First-principles data

compound, symmetry, system, method, remark, result
Co7PtGe7Si, "Cm, #8", "-3% (010) biaxial strain, out-of-plane dimension fixed", r2SCAN+rVV10, -, "energy relative to the unstrained cell 34.59 meV/atom; mean in-plane stress, positive in tension -15.08 GPa"
CdMnS2, Cm, -1.6% uniaxial strain along [010], PET-OMat-S (machine-learned potential), -, "energy relative to the unstrained cell 0.848 meV/atom; uniaxial stress, positive in tension -0.728 GPa"
TiPbBa2O6, "Pmm2, #25", "-3.6% strain along the [100] axis, no transverse cell relaxation", DFT (PBEsol), -, "energy relative to the unstrained cell 16.03 meV/atom; uniaxial stress, positive in tension -9.493 GPa"
GaBO2S, "Ima2, #46", +1.2% [010]/[001] shear strain, DFT (PBEsol), -, energy relative to the unstrained cell 0.099 meV/atom; shear stress 0.208 GPa
magnesium oxide (MgO), "R-3m, #166", "biaxial ε∥ = +1.5%, (0001) plane", rigid-ion Morse (force field), -, "energy relative to the unstrained cell 4.699 meV/atom; mean in-plane stress, positive in tension 5.093 GPa"
VTiHf2O8, "C2/m, #12", "-2.4% (001) biaxial strain, out-of-plane dimension fixed", PET-OMat-S (machine-learned potential), -, "energy relative to the unstrained cell 21.57 meV/atom; mean in-plane stress, positive in tension -12.89 GPa"
Ru8Nb4TaTi3, "P4mm, #99", "biaxial ε∥ = +1%, (100) plane", PET-OMat-S (machine-learned potential), -, "energy relative to the unstrained cell 3.258 meV/atom; mean in-plane stress, positive in tension 3.402 GPa"
Zr3GeO8, "I-42m, #121", "biaxial ε∥ = +2.4%, (001) plane", rigid-ion Morse (force field), -, "energy relative to the unstrained cell 23.36 meV/atom; mean in-plane stress, positive in tension 13.46 GPa"
TiZrS2Se2, "P3m1, #156", "biaxial ε∥ = -4.5%, (0001) plane", r2SCAN+rVV10, -, "energy relative to the unstrained cell 46.27 meV/atom; mean in-plane stress, positive in tension -7.376 GPa"
LaAgTa2O7, I-4m2, -1% uniaxial strain along [110], DFT (PBE), -, "energy relative to the unstrained cell 0.795 meV/atom; uniaxial stress, positive in tension -1.547 GPa"
Zn5Ni5CaSr, "Cmm2, #35", uniaxially strained by -3% along [100], MACE-MPA-0 (machine-learned potential), -, "energy relative to the unstrained cell 4.165 meV/atom; uniaxial stress, positive in tension -2.800 GPa"
AlIn3Sc2N6, "Pm, #6", uniaxially strained by +2% along [100], DFT (PBEsol), -, "energy relative to the unstrained cell 3.817 meV/atom; uniaxial stress, positive in tension 5.359 GPa"
wurtzite zinc oxide, "P6_3mc, #186", uniaxially strained by -2% along [0001], PET-OMAD-S (machine-learned potential), -, "energy relative to the unstrained cell 2.204 meV/atom; uniaxial stress, positive in tension -2.784 GPa"
InBiPBr, -, "sheet, +1% biaxial strain in its plane", MS2, -, "energy relative to the unstrained cell 0.926 meV/atom; mean in-plane stress, positive in tension 0.562 N/m"
3C-SiC, F-43m, +2% biaxial strain in the (111) plane, DFT (PBEsol), -, "energy relative to the unstrained cell 14.52 meV/atom; mean in-plane stress, positive in tension 10.88 GPa"
Ti3SrBa2O9, "P4mm, #99", "biaxial ε∥ = -1.6%, (001) plane", PET-OMat-S (machine-learned potential), -, "energy relative to the unstrained cell 4.432 meV/atom; mean in-plane stress, positive in tension -3.092 GPa"
Ge2SbGaTe5, "P3m1, #156", "biaxial ε∥ = +1%, (0001) plane", PBE+rVV10L, -, "energy relative to the unstrained cell 1.076 meV/atom; mean in-plane stress, positive in tension 0.649 GPa"
SnTiS3Te, "P3m1, #156", "biaxial ε∥ = +1%, (0001) plane", PBE+D3(BJ), -, "energy relative to the unstrained cell 1.595 meV/atom; mean in-plane stress, positive in tension 1.300 GPa"
Si3Ge2Sn, "Imm2, #44", "biaxial ε∥ = -1%, (001) plane", DFT (PBE), -, "energy relative to the unstrained cell 1.971 meV/atom; mean in-plane stress, positive in tension -1.293 GPa"
Zn3Cd2Mg3O8, "P3m1, #156", uniaxially strained by -1.5% along [1-100], MACE-MPA-0 (machine-learned potential), -, "energy relative to the unstrained cell 0.908 meV/atom; uniaxial stress, positive in tension -1.447 GPa"
Sn4Se3S, "Pm-3m, #221", "+3.6% (111) biaxial strain, out-of-plane dimension fixed", DFT (PBE), doubtful, energy relative to the unstrained cell 22.52 meV/atom
Ge2As2Te5, "P-3m1, #164", uniaxially strained by +2% along [11-20], DFT-LDA, -, "energy relative to the unstrained cell 2.408 meV/atom; uniaxial stress, positive in tension 1.570 GPa"
Y2InN3, P-3m1, +1% uniaxial strain along [0001], PET-OMAD-S (machine-learned potential), -, "energy relative to the unstrained cell 1.072 meV/atom; uniaxial stress, positive in tension 2.570 GPa"
RuTiSr2O6, "I4/m, #87", uniaxially strained by -1.5% along [001], SevenNet-0 (machine-learned potential), -, "energy relative to the unstrained cell 1.617 meV/atom; uniaxial stress, positive in tension -2.826 GPa"